Simulation summary

crystal; space group; case; method; remark; result
Si-I; -; V_{Si}–In_{Si} pair, charge -1, spin 1, about D3d symmetry, nucleus: Si with 4 Si at 2.35 to 2.36 Å, 3.91 Å from the atom with the most spin, mean of 12 alike; PBEsol on HSE06 geometries; -; net spin within the atom's Voronoi cell 0.019 electrons
α-quartz SiO2; -; V_{Si}–Zr_{Si} pair, charge -1, spin 1/2, about C1 symmetry, nucleus: Si with 4 O at 1.59 to 1.71 Å, 2.43 Å from the atom with the most spin; PBEsol on HSE06 geometries; -; net spin within the atom's Voronoi cell 0.006 electrons
4H-SiC; -; H_{i}–Ge_{Si} pair, 4H polytype, charge 0, spin 1/2, on the quasi-cubic site of Si, about Cs symmetry, nucleus: Si with 4 C at 1.89 to 1.91 Å and 1 H at 1.93 Å, 1.93 Å from the atom with the most spin; PBEsol on HSE06 geometries; this charge is never the stable one; net spin within the atom's Voronoi cell 0.019 electrons
beta-Si3N4; -; Cr_{Si} defect, charge +1, spin 1/2, about Cs symmetry, nucleus: Si with 4 N at 1.72 to 1.76 Å, 2.96 Å from the atom with the most spin, mean of 2 alike; r2SCAN on HSE06 geometries; -; net spin within the atom's Voronoi cell 0.008 electrons
monoclinic HfO2; P21/c; In on Hf's site, charge +1, spin 1, about C1 symmetry, nucleus: In with 7 O at 2.08 to 2.50 Å, part of the defect, 2.21 Å from the atom with the most spin; HSE06; a lower, rearranged state exists; "net spin within the atom's Voronoi cell -0.003 electrons; s contribution to the site's PAW-sphere spin magnetisation -0.008 electrons; net p-electron spin within the atom's projector augmented-wave sphere -0.007 electrons; d-orbital spin population in the atom's PAW sphere 0.007 electrons"